| Compound | Symmetry | System | Theory | Remark | Result |
|---|---|---|---|---|---|
| RbNa2Bi | Fm-3m, No. 225 | (110) facet, 8.5 Å film | DFT-HSE06 | doubtful: the gap is so narrow that the bands may be crossed or inverted | calculated smallest direct gap 0.144 eV |
| inverse Heusler Mn2CoGa | - | (110) facet, 4.0 Å film | PBEsol+SOC | - | work function 4.31 eV |
| Nb3Al2C | P4_132, No. 213 | As_Al center, 1 in 8 | PBEsol+DMFT | - | largest persistent d-electron local moment in the paramagnet 0.100 μ_B; maximum instantaneous local moment of a d shell 1.701 μ_B |
| Ta2Mo | I4/mmm | (110) surface, 9.1 Å film | r²SCAN+SOC | - | work function 4.73 eV |
| ordered Mg0.5Hg0.5Se | C2/c, No. 15 | - | DFT-r2SCAN | - | hole effective mass mh* harmonically averaged over directions 0.575 m0 |
| Sc3Cu2Al | P4/mmm, No. 123 | - | DFT-PBEsol | - | mean density of states in a window of roughly ±0.4 eV centred on EF 0.747 states/eV per atom |
| FrCu3S2 | P-3m1 | neutral S-on-Cu antisite, 36-atom cell, from the pure elements | r²SCAN+D3(BJ)-ATM | doubtful: it includes the strain energy of another functional's geometry | ΔEf 1.28 eV |
| Mg2HgZnTe4 | P-4m2 | Ga substituting for Hg, 1 in 4 | r²SCAN0 | - | calculated width of the largest electronic gap close to EF 1.588 eV; calculated E_gap (HOMO-LUMO) 0.000 eV |
| Cu7AuIn | Imm2 | - | DFT-PBEsol | - | V/N 13.1 Å³ per atom |
| CaHfGeO5 | C2/c, No. 15 | F_O center (site 1 of 3), 1 in 20 | SevenNet-0 (machine-learned potential) | - | ΔE_sub 0.09 eV |
| Cs2Pb2I3Br3 | Pmc2_1, No. 26 | - | PET-MAD-S 1.6 (machine-learned potential) | - | polycrystalline transverse sound velocity 1.045 km/s; θD^el 99.76 K |
| FeCoNi3 | I4mm, No. 107 | (110) facet, 3.5 Å film | DFT (LDA) | - | mean density of states in a window of roughly ±0.2 eV centred on EF 1.647 states/eV per atom; spin polarisation of the electronic states near the Fermi level -76.22 %; largest local magnetic moment (spin contribution) 3.026 μ_B |
| TiRh3 | Pm-3m, No. 221 | Zn_Rh center, 1 in 24 | r²SCAN+SOC | doubtful: it includes the strain energy of another functional's geometry | ΔE_sub -0.07 eV |
| BaNi2SnSb | P4/nmm, No. 129 | (100) facet, 6.8 Å film | DFT-HSE06 | - | mean density of states in a window of roughly ±0.2 eV centred on EF 0.566 states/eV per atom |
| CdZn4S2Te3 | Cm | neutral Zn vacancy (site 1 of 4), 30-atom cell | MS-B86bl | - | calculated width of the largest electronic gap close to EF 1.142 eV; calculated E_gap (HOMO-LUMO) 0.000 eV |
| Co2V2O7 (cobalt pyrovanadate) | C2/m, No. 12 | (010) facet, 4.2 Å film | DFT-HSE06 | - | ionisation energy 6.92 eV |
| Y2ScCu3 | P4/mmm, No. 123 | - | MACE-MPA-0 (machine-learned potential) | - | Hill shear modulus 37.09 GPa; Young's modulus (Voigt–Reuss–Hill average) 94.91 GPa; C11 106.0 GPa; C12 51.28 GPa; C13 50.05 GPa; C33 133.5 GPa |
| L12 Fe3Al | Pm-3m | - | DFT-PBEsol | - | V/N 11.7 Å³ per atom |
| Hf2Ni | I4/mcm, No. 140 | - | DFT-r2SCAN | - | mean density of states in a window of roughly ±0.2 eV centred on EF 0.863 states/eV per atom |
| GaAl5P6 | R3, No. 146 | Ni_Al center (site 2 of 3), 1 in 20 | DFT-HSE06 | - | calculated width of the largest electronic gap close to EF 1.173 eV; calculated E_gap (HOMO-LUMO) 0.939 eV; net spin magnetic moment per cell 3 μ_B; largest local magnetic moment (spin contribution) 1.483 μ_B |
| Ta3TiC4 | I4/mmm, No. 139 | (100) facet, 4.4 Å film | DFT-r2SCAN | - | work function 3.23 eV |
| Pb3S2I2 | C2/m | (001) surface, 16.2 Å film | DFT-r2SCAN | - | calculated band gap Eg 1.96 eV |
| WCu4Al3 | - | (110) slab, about 8 Å thick, with Pt for the outermost Al | r²SCAN-L | - | mean density of states in a window of roughly ±0.2 eV centred on EF 0.478 states/eV per atom |
| AlB2 | P6/mmm | (10-11) surface, 18.3 Å film | DFT (LDA) | doubtful: it includes the strain energy of another functional's geometry | surface energy γ 1.82 J m-2 |